FePS(100) slab (#14), outermost layer S, subsurface Fe, from the bulk band edges
functional: HSE06 hybrid DFT
EA: 5.30 eV

calcium selenite(100) slab (#14), outermost layer O, subsurface Se, from the bulk band edges
functional: r2SCAN meta-GGA
EA: 1.34 eV

AgCd2InSe4(001) slab (#121), outermost layer a half-occupied layer of Cd, subsurface 2 Se, from the bulk band edges
functional: r2SCAN+rVV10
EA: 4.80 eV

Cd4Te3Se (Pmm2), (010) surface, ending in CdSe over CdTe, from the bulk band edges
functional: HSE06 hybrid DFT
EA: 4.36 eV

Cu10Hg3S20Sn5Zn2(20-1) slab (#5), outermost layer S (out of CuS2), subsurface Zn, S, Cu, S, Sn, CuS2, Hg, CuS2, Sn, S, Cu, S, Zn, CuS2 and Sn, from the bulk band edges
functional: r2SCAN meta-GGA
EA: 5.50 eV

AgAlSe4Zn2(001) slab (#121), outermost layer a half-occupied layer of Zn, subsurface 2 Se, from the bulk band edges
functional: r2SCAN meta-GGA
EA: 4.01 eV

Ag2Ga2Te3Se (C2), (110) surface, ending in Se over Ga, from the bulk band edges
functional: HSE06 hybrid DFT
EA: 4.38 eV

Cu2GaLaO7Sr2(310) slab (#46), outermost layer Cu, subsurface Ga, from the bulk band edges
functional: r2SCAN meta-GGA
EA: 3.65 eV

CrFeO6Y2(10-1) slab (#14), outermost layer 2 O, subsurface O, from the bulk band edges
functional: HSE06 hybrid DFT
EA: 2.94 eV

Gd3O24Y13(110) slab (#5), outermost layer YO3, subsurface 2 Y, from the bulk band edges
functional: r2SCAN meta-GGA
EA: 0.56 eV

CrF6Sc(111) slab (#225), outermost layer a half-occupied layer of Cr, subsurface 3 F, from the bulk band edges
functional: HSE06 hybrid DFT
EA: 4.55 eV

Ba2MoO5(001) slab (#1), outermost layer O, subsurface MoO, from the bulk band edges
functional: r2SCAN meta-GGA
EA: 3.42 eV

BaO8V2Zr(10-12) slab (#164), outermost layer O, subsurface O, from the bulk band edges
functional: HSE06 hybrid DFT
EA: 3.82 eV

Cu2SiTe3(021) slab (#9), outermost layer a half-occupied layer of Te, subsurface Cu, Te and Si, from the bulk band edges
functional: r2SCAN+rVV10
EA: 4.07 eV

Mg3O4Zn(010) slab (#8), outermost layer Mg3O4Zn, subsurface Mg3O4Zn, from the bulk band edges
functional: HSE06 hybrid DFT
EA: 2.33 eV

stannite CuZn2InS4 (I-42m), (110) surface, ending in S over 2 Zn, from the bulk band edges
functional: r2SCAN meta-GGA
EA: 4.39 eV

ErO8P2Rb3(10-10) slab (#164), outermost layer Rb (out of RbPO), subsurface O, PO (out of RbPO) and 2 O, from the bulk band edges
functional: r2SCAN meta-GGA
remark: 4f levels left out
EA: -0.66 eV

cesium tetrachloroaurate(III) (#15), (111) surface, outermost layer Cl, subsurface Cl, Cl, Cl and Cs, from the bulk band edges
functional: HSE06 hybrid DFT
EA: 5.07 eV

Ag2GeS3(010) slab (#9), outermost layer Ag, subsurface S, from the bulk band edges
functional: r2SCAN meta-GGA
EA: 4.83 eV

GeS4Si(110) slab (#82), outermost layer Ge, subsurface S, from the bulk band edges
functional: r2SCAN meta-GGA
EA: 3.37 eV

K2Mg2O7Si2(0001) slab (#162), outermost layer a half-occupied layer of K2O, subsurface Si, from the bulk band edges
functional: HSE06 hybrid DFT
EA: -1.52 eV

6H-Ba4O9Ta2(10-10) slab (#176), outermost layer 2 Ba (out of Ba2Ta2), subsurface 2 O, O, O, 2 Ta (out of Ba2Ta2) and 2 O, from the bulk band edges
functional: r2SCAN meta-GGA
EA: -0.48 eV

Y3MoO7 (C2221), (110) surface, ending in half a plane of O over 3 O, Y2Mo2, 3 O, 2 O and 2 O, from the bulk band edges
functional: r2SCAN+U
EA: 4.31 eV

Ba2Zn2O2TeSe (P3m1), (11-20) surface, ending in Ba2Zn2O2TeSe over Ba2Zn2O2TeSe, from the bulk band edges
functional: r2SCAN meta-GGA
EA: 2.38 eV

InAl3As4 (P-43m), (110) surface, ending in InAlAs2 over As, from the bulk band edges
functional: r2SCAN meta-GGA
EA: 3.57 eV

CuInGeSe4 (I-4), (001) surface, ending in Ge over 2 Se, from the bulk band edges
functional: r2SCAN+rVV10
EA: 4.31 eV

Mg3CdSe4 (P-43m), (210) surface, ending in half a plane of Mg over 2 Se, from the bulk band edges
functional: HSE06 hybrid DFT
EA: 3.73 eV

GeO (Pca21), (120) surface, ending in Ge over O, from the bulk band edges
functional: r2SCAN+rVV10
EA: 2.89 eV

Bi6SnTe10(0001) slab (#166), outermost layer Te, subsurface Bi, Te, Bi, Te, Te, Bi, Te and Sn, from the bulk band edges
functional: r2SCAN+rVV10
EA: 4.45 eV

AgZnPO4 (P21/c), (010) surface, ending in ZnO2 over O, from the bulk band edges
functional: HSE06 hybrid DFT
EA: 3.82 eV

BaCaAs2 (P-6m2), (0001) surface, ending in half a plane of Ba over As, from the bulk band edges
functional: r2SCAN+rVV10
remark: The ionisation energy lies outside the usual range, so it may be wrong
EA: 1.22 eV

chromium carbodiimide(10-11) slab (#167), outermost layer N, subsurface CN, from the bulk band edges
functional: r2SCAN meta-GGA
EA: 4.67 eV